Calculated properties

Compound	Space group	Case	Theory	Result
Rh4Zn3Ge	Im-3m	-	r2SCAN	D<sub>calc</sub> 10.61 g/cm3; formation energy with respect to competing phases 18 meV atom⁻¹; atomisation energy per atom 4.30 eV atom⁻¹; DOS at E<sub>F</sub> 0.29 per eV per atom
CsKAg<sub>4</sub>Te<sub>2</sub>Se	P4/nmm	-	r2SCAN+rVV10	D<sub>calc</sub> 6.16 g/cm3; formation energy with respect to competing phases 87 meV atom⁻¹; atomisation energy per atom 2.95 eV atom⁻¹
Mg<sub>3</sub>Ni<sub>2</sub>Mn<sub>3</sub>O<sub>8</sub>	C222	-	r2SCAN+U	D<sub>calc</sub> 5.07 g/cm3; formation energy with respect to competing phases 33 meV atom⁻¹
MgHf<sub>2</sub>O<sub>5</sub>	Pnma	spin-restricted	r2SCAN	D<sub>calc</sub> 7.66 g/cm3; atomisation energy per atom 7.11 eV atom⁻¹